{"formula": "gas-phase dissociation BF3(NHMe2)⁺ (in loosely held pieces) → BF3 + HNMe2⁺", "xc": "ωB97M-V//ωB97X-D3(BJ)", "remark": "not checked against measurements", "fragmentation energy at 0 K [eV]": 0.21}
{"formula": "PbI4⁻(g) → PbI3⁻(g) + I(g)", "xc": "ωB97M-V//ωB97X-D3(BJ)", "remark": "not checked against measurements", "fragmentation energy at 0 K [eV]": 0.81}
{"formula": "the gas-phase dissociation In(CF3)2⁻ → In(CF3)⁻ + CF3", "xc": "ωB97M-V//ωB97X-D3(BJ)", "remark": "not checked against measurements", "fragmentation energy at 0 K [eV]": 3.12}
{"formula": "gas-phase dissociation GaHMe⁺ → GaMe⁺ + H", "xc": "ωB97M-V//ωB97X-D3(BJ)", "remark": "not checked against measurements", "fragmentation energy at 0 K [eV]": 2.99}
{"formula": "the gas-phase dissociation ScO(OH)⁺ → Sc(OH)⁺ + O", "xc": "ωB97M-V//ωB97X-D3(BJ)", "remark": "not checked against measurements; unsure, as CCSD(T) disagrees", "fragmentation energy at 0 K [eV]": 3.98}
{"formula": "gas-phase dissociation SnH2(thf)⁺ (in loosely held pieces) → SnH2⁺ (as loosely held pieces) + THF", "case": "thf: tetrahydrofuran", "xc": "ωB97M-V//ωB97X-D3(BJ)", "remark": "not checked against measurements", "fragmentation energy at 0 K [eV]": 1.74}
{"formula": "gas-phase dissociation GeMe3F⁺ → GeMe3 + F⁺", "xc": "ωB97M-V//ωB97X-D3(BJ)", "remark": "not checked against measurements", "fragmentation energy at 0 K [eV]": 13.57}
{"formula": "the gas-phase dissociation BMe2Cl⁺ → BMe2 + Cl⁺", "xc": "ωB97M-V//ωB97X-D3(BJ)", "remark": "not checked against measurements", "fragmentation energy at 0 K [eV]": 8.14}
{"formula": "gas-phase dissociation CH2(SiCl3)2⁺ → SiCl3CH2⁺ (rearranged) + SiCl3", "case": "parent molecule: bis(trichlorosilyl)methane", "xc": "ωB97M-V//ωB97X-D3(BJ)", "remark": "not checked against measurements", "fragmentation energy at 0 K [eV]": 1.98}
{"formula": "gas-phase release of a singly charged fluorine cation from ZrH2F⁺ to form ZrH2", "xc": "ωB97M-V//ωB97X-D3(BJ)", "remark": "not checked against measurements", "fragmentation energy at 0 K [eV]": 16.85}
{"formula": "gas-phase dissociation AlMe2(SiMe3)⁻ → AlMe(SiMe3)⁻ + CH3", "xc": "ωB97M-V//ωB97X-D3(BJ)", "remark": "not checked against measurements", "fragmentation energy at 0 K [eV]": 2.56}
{"formula": "the gas-phase dissociation C2F3⁻ → CF2C⁻ + F", "case": "parent molecule: trifluorovinyl radical", "xc": "ωB97M-V//ωB97X-D3(BJ)", "remark": "not checked against measurements", "fragmentation energy at 0 K [eV]": 4.60}
{"formula": "unimolecular decomposition of the free CHF2CHF2 cation to H + CHF2CF2⁺", "case": "parent molecule: 1,1,2,2-tetrafluoroethane", "xc": "ωB97M-V//ωB97X-D3(BJ)", "remark": "not checked against measurements", "fragmentation energy at 0 K [eV]": 1.75}
{"formula": "gas-phase dissociation InMe(NCO)⁻ → In(NCO) + CH3⁻", "xc": "ωB97M-V//ωB97X-D3(BJ)", "remark": "not checked against measurements", "fragmentation energy at 0 K [eV]": 2.85}
{"formula": "the gas-phase dissociation AlCl2(OPh)⁺ → AlCl(OPh) + Cl⁺", "xc": "ωB97M-V//ωB97X-D3(BJ)", "remark": "not checked against measurements", "fragmentation energy at 0 K [eV]": 9.82}
{"formula": "gas-phase dissociation InMe(NEtMe)⁻ → In(NEtMe)⁻ + CH3", "xc": "ωB97M-V//ωB97X-D3(BJ)", "remark": "not checked against measurements", "fragmentation energy at 0 K [eV]": 2.33}
{"formula": "gas-phase dissociation SnF4(SMe2)⁺ (in loosely held pieces) → SnF3(SMe2) + F⁺", "xc": "ωB97M-V//ωB97X-D3(BJ)", "remark": "not checked against measurements", "fragmentation energy at 0 K [eV]": 12.82}
{"formula": "removal of one neutral iodine atom from a free, rearranged LaI2(OH)⁺ ion to leave LaI(OH)⁺", "xc": "ωB97M-V//ωB97X-D3(BJ)", "remark": "not checked against measurements", "fragmentation energy at 0 K [eV]": 1.05}
{"formula": "gas-phase dissociation Zr(CF3)(OMe)3⁺ (rearranged) → Zr(CF3)(OMe)2⁺ (rearranged) + OCH3", "xc": "ωB97M-V//ωB97X-D3(BJ)", "remark": "not checked against measurements", "fragmentation energy at 0 K [eV]": 1.38}
{"formula": "PF3 elimination from gaseous Rh(CO)(PF3)⁺ yielding Rh(CO)⁺", "xc": "ωB97M-V//ωB97X-D3(BJ)", "remark": "not checked against measurements; unsure, as CCSD(T) disagrees", "fragmentation energy at 0 K [eV]": 1.45}
{"formula": "gas-phase dissociation Rh(SiH3)(CO)⁺ → Rh(SiH3)⁺ (rearranged) + CO", "xc": "ωB97M-V//ωB97X-D3(BJ)", "remark": "not checked against measurements; unsure, as CCSD(T) disagrees", "fragmentation energy at 0 K [eV]": 1.51}
{"formula": "gas-phase dissociation C2HF3⁻ → CF2=CH⁻ + F", "case": "parent molecule: trifluoroethylene", "xc": "ωB97M-V//ωB97X-D3(BJ)", "remark": "not checked against measurements; the ion is at best metastable", "fragmentation energy at 0 K [eV]": 2.63}
{"formula": "gas-phase dissociation GeMeBr⁺ → GeMe⁺ + Br", "xc": "ωB97M-V//ωB97X-D3(BJ)", "remark": "not checked against measurements", "fragmentation energy at 0 K [eV]": 1.73}
{"formula": "gas-phase dissociation TiCpMe2⁺ → TiMe2 + Cp⁺", "xc": "ωB97M-V//ωB97X-D3(BJ)", "remark": "not checked against measurements; unsure, as CCSD(T) disagrees", "fragmentation energy at 0 K [eV]": 5.64}